DFT results

Q: What does r2SCAN+D3(BJ) give for CsNa2LaI6 (cesium sodium lanthanum iodide) in R3, no. 146?
A: The mean clamped-ion dielectric constant is 3.232, the directionally averaged long-wavelength refractive index is 1.798 and the birefringence (ne − no) is -0.003.

Q: What does PBEsol give for CoLaPoO6 in P312, no. 149 (remark: doubtful)?
A: The mean clamped-ion dielectric constant is 8.800 and the directionally averaged long-wavelength refractive index is 2.966.

Q: What does r2SCAN give for K2PdS2 in Cmc21?
A: The mean clamped-ion dielectric constant is 5.048 and the directionally averaged long-wavelength refractive index is 2.247.

Task: estimate the r2SCAN result for P2Te5 in Fdd2 (remark: doubtful: it relaxed to a cell whose proportions differ from the given one's by over 8%).
Answer: mean clamped-ion dielectric constant 6.819 and directionally averaged long-wavelength refractive index 2.611

Q: What does PBEsol give for YNbS4 in P2/c (remark: doubtful)?
A: The mean clamped-ion dielectric constant is 12.35 and the directionally averaged long-wavelength refractive index is 3.515.

Task: estimate the SG4 result for KTiF5 (potassium titanium fluoride) in Immm, no. 71.
Answer: mean clamped-ion dielectric constant 2.089 and directionally averaged long-wavelength refractive index 1.445

Q: What does PBEsol give for Cs2TiSe3 in Cmcm (remark: doubtful)?
A: The mean clamped-ion dielectric constant is 6.884 and the directionally averaged long-wavelength refractive index is 2.624.

Q: What does r2SCAN give for Hf5GeN8 in R-3m, no. 166 (remark: doubtful)?
A: The mean clamped-ion dielectric constant is 8.173 and the directionally averaged long-wavelength refractive index is 2.859.

Task: estimate the r2SCAN result for Pb3CdSe4 in C2/m (remark: doubtful).
Answer: mean clamped-ion dielectric constant 14.75 and directionally averaged long-wavelength refractive index 3.841

Q: What does r2SCAN give for Ba2Zn3CdO6 in C2?
A: The mean clamped-ion dielectric constant is 4.480 and the directionally averaged long-wavelength refractive index is 2.117.

Q: What does PBEsol give for Al2Te5 in I4/m?
A: The mean clamped-ion dielectric constant is 14.14 and the directionally averaged long-wavelength refractive index is 3.760.

Task: estimate the PBEsol result for Sc3InAlN5 in Imm2 (remark: doubtful).
Answer: mean clamped-ion dielectric constant 8.967 and directionally averaged long-wavelength refractive index 2.994